Calculated properties

DyMn4Al8 (I4/mmm, tetragonal); DFT (r2SCAN) (remark: With all its spins parallel, the crystal lies 23 meV per spin above this order in r2SCAN, which is far less than in the model. So its spins don't follow the model, and none of these values can be relied on); mean spins with what they induce (Mn): 2.53 μB
SrScAsO (Pmc21); DFT (r2SCAN); field gradient Vzz (Sr): -2.92 ×10²¹ V/m²; field gradient's asymmetry (Sr): 0.97; quadrupole coupling size (Sr): 21.5 MHz; highest NQR line (Sr): 3.30 MHz; field gradient Vzz (Sc): -6.49 ×10²¹ V/m²; field gradient's asymmetry (Sc): 0.59
ScZr2Ni4Ge4 (Immm, orthorhombic); DFT (r2SCAN); resistivity times mean free path along worst axis: 38.1 ×10⁻¹⁶ Ω m²
SrLaCuTeSe2 (Cmcm, orthorhombic); r²SCAN+rVV10; volume: 29 Å³ per atom
FeW(PO4)2 (P21/m); r²SCAN+U; bulk modulus: 57 GPa
KMnClF2 (P4/mmm, tetragonal); r²SCAN+U; formation energy: -2.6 eV per atom
Ba3Bi2 (R-3c); r²SCAN+rVV10 shifted to the HSE06 gap; refractive index at long wavelengths: 2.84; electronic permittivity: 8.05; refractive index at 589 nm: 3.62; birefringence at long wavelengths: 0.127; birefringence at 589 nm: 0.092; onset of direct absorption at 1 per μm: 1.21 eV
C8H6CdClN3O3S (P2_1, monoclinic); r²SCAN+rVV10; field gradient Vzz (Cd): 7.75 ×10²¹ V/m²; field gradient's asymmetry (Cd): 0.60; field gradient Vzz (S): 1.45 ×10²¹ V/m²; field gradient's asymmetry (S): 0.51; quadrupole coupling size (S): 2.44 MHz; highest NQR line (S): 1.27 MHz
La6InBi (P4/mmm, tetragonal); DFT (r2SCAN); log moment slope with log volume: 11.2; hydrostatic bulk modulus: 39.7 GPa
Cu3GaGe (Pmmn, orthorhombic); DFT (r2SCAN); formation energy: 0.0 eV per atom
sodalite-type Cd4Al6O12Te; DFT (r2SCAN); distance to the next valence band: 0.00 eV
KZn4As2P (P4/mmm, tetragonal); DFT (r2SCAN); nearest neighbours (Zn–As): 2.48 Å; nearest neighbours (Zn–P): 2.57 Å; nearest neighbours (K–As): 3.56 Å
Sc2Zn6Si3 (P-62m); DFT (r2SCAN) (remark: metallic, and in good metals electrons carry most of the heat); bulk over shear modulus: 1.79; longitudinal sound speed: 5.65 km/s; transverse sound speed: 3.20 km/s; mean sound speed: 3.56 km/s; Debye temperature: 419 K; minimum lattice thermal conductivity: 1.0 W/(m K)
CaPbCdCl6 (P-31c); r²SCAN shifted to the HSE06 gap with spin–orbit coupling; refractive index at long wavelengths: 1.88; electronic permittivity: 3.54; refractive index at 589 nm: 1.94; birefringence at long wavelengths: 0.019; birefringence at 589 nm: 0.020; Abbe number: 22
YRh3In2 (P-3m1); DFT (r2SCAN); plasma frequency: 2.89 eV; rms Fermi velocity: 4.64 ×10⁵ m/s; resistivity times mean free path: 30.0 ×10⁻¹⁶ Ω m²; lowest plasma frequency: 2.11 eV; highest plasma frequency: 3.21 eV; resistivity times mean free path along best axis: 24.7 ×10⁻¹⁶ Ω m²
Ca3Gd4O9 (R3, rhombohedral); DFT (r2SCAN); electron effective mass: 1.40 electron masses
Y2IrCu (P4/mmm, tetragonal); DFT (r2SCAN); plasma frequency: 5.29 eV; rms Fermi velocity: 6.02 ×10⁵ m/s; resistivity times mean free path: 11.0 ×10⁻¹⁶ Ω m²; lowest plasma frequency: 5.08 eV; highest plasma frequency: 5.40 eV; resistivity times mean free path along best axis: 10.9 ×10⁻¹⁶ Ω m²
CrVO3 (R3c, rhombohedral); hybrid DFT (HSE06); calculated least direct gap: 3.06 eV
Rb2GeOSe2 (C2/m, monoclinic); r²SCAN+rVV10 shifted to the HSE06 gap; refractive index at 589 nm (along b): 1.81; refractive index at 589 nm (at 59° from c): 1.94; refractive index at 589 nm (at 18° from a): 2.14
C29H33BNO2P (P1, triclinic); r²SCAN+rVV10; field gradient Vzz (B): 1.28 ×10²¹ V/m²; field gradient's asymmetry (B): 0.27; quadrupole coupling size (B): 1.26 MHz; highest NQR line (B): 0.638 MHz; field gradient Vzz (P): -9.82 ×10²¹ V/m²; field gradient's asymmetry (P): 0.35
Au2PdAl (P4/mmm, tetragonal); DFT (r2SCAN); interband ε2 (3 eV): 13; interband ε2 (5 eV): 6.4
La2Mg3Zn3Ge3 (P-62m, hexagonal); DFT (r2SCAN); sunlight absorbed by an opaque piece: 46 %; daylight through a 10 nm film: 13 %; width of hyperbolic range: 0.00 eV; mean interband ε2 from 800 to 2500 nm: 16
Ni4Pt (Imma); DFT (r2SCAN); mean Bader basin volume (Ni): 10.4 Å³; mean Bader basin volume (Pt): 16.9 Å³
SrPuI4 (C2/m, monoclinic); r²SCAN+rVV10; volume: 44 Å³ per atom
ScAgGe (P-62m, hexagonal); DFT (r2SCAN); sunlight absorbed by an opaque piece: 49 %; daylight through a 10 nm film: 21 %; width of hyperbolic range: 0.00 eV; mean interband ε2 from 800 to 2500 nm: 23
LaSc2Cu6 (P6/mmm, hexagonal); DFT (r2SCAN); elastic constant (C11): 146 GPa; elastic constant (C12): 101 GPa; elastic constant (C13): 64.2 GPa; elastic constant (C33): 82.0 GPa; elastic constant (C44): 20.2 GPa
VO3 (C2/m); r²SCAN+rVV10 shifted to the HSE06 gap; calculated onset above band gap: 1.67 eV; onset of direct absorption at 10 per μm: 4.32 eV; direct absorption at 589 nm: 0.63 per μm; efficiency of an ideal solar cell 0.5 μm thick by direct absorption: 6.4 %
KTlRhF6 (P312, trigonal); DFT (r2SCAN); volume: 18 Å³ per atom
(NH4)2CrCl5·H2O (Pnma, orthorhombic); r²SCAN+U+rVV10; magnetic moment: 0.0 μB per atom
Mg3PdCu2In3 (P-62m, hexagonal); DFT (r2SCAN); reflectance (450 nm): 76 %; reflectance (550 nm): 73 %; reflectance (633 nm): 70 %; reflectance (650 nm): 69 %
Sr4CoRe2O12 (R-3m, rhombohedral); r²SCAN+U; magnetic moment: 0.0 μB per atom
TaTeS (P2_1/m, monoclinic); r²SCAN+rVV10; bulk modulus: 41 GPa